SbCl3 on hydroxylated α-Al2O3(0001) with 15.3 bridging OH per nm² (molecularly adsorbed at 0.73 per nm²) was studied in r2SCAN+rVV10, where its shortest bond length between an Sb atom of the adsorbate and an O atom of the surface equals 2.70 Å, its shortest O-H···Cl hydrogen bond length, from surface H to acceptor Cl equals 2.29 Å and its largest Δd(Sb-Cl) on adsorption equals 0.063 Å.